{"compound": "amorphous In-Zn oxide (In:Zn = 1:2)", "system": "In atom (neighbours O at 2.07, 2.15, 2.17, 2.17 and 2.24 Å; nearest metal Zn at 2.85 Å; 4.38 Å from the defect) at an O vacancy with one H 2.0 Å away (charge 0; as H on metal; the missing O was bonded to 2 In and 2 Zn; the metals nearest to the vacant site are Zn at 1.9 Å, In at 2.0 Å, In at 2.2 Å, Zn at 3.0 Å and Zn at 3.3 Å)", "method": "LAK on r²SCAN geometries", "remark": "not checked against measurements; a learned potential made the glass; it may ionize in a larger cell; the isotropic part lacks core polarization; this form is never the stable one in HSE06", "isotropic ¹¹⁵In hyperfine coupling [MHz]": 25.8, "principal ¹¹⁵In hyperfine value (smallest in size) [MHz]": 24.7, "principal ¹¹⁵In hyperfine value (middle in size) [MHz]": 25.1, "principal ¹¹⁵In hyperfine value (largest in size) [MHz]": 27.7}
{"compound": "amorphous In-Ga-Zn-O (In:Ga:Zn = 5:1:3)", "system": "O atom (bonded to 2 In, 1 Ga and 1 Zn; 3.59 Å from the defect) at an O vacancy with one H 2.5 Å away (charge -1; as H on metal; the missing O was bonded to 2 In, 1 Ga and 1 Zn; the metals nearest to the vacant site are In at 1.8 Å, In at 1.9 Å, In at 2.7 Å, In at 3.3 Å and Ga at 3.6 Å)", "method": "DFT-r2SCAN", "remark": "such values missed their lab check; a learned potential made the glass; it may ionize in a larger cell; metals trap two of the electrons, and in HSE06 such forms are almost never as stable as charge +1", "quadrupole coupling C_Q of ¹⁷O [MHz]": 2.48, "field-gradient asymmetry η": 0.26}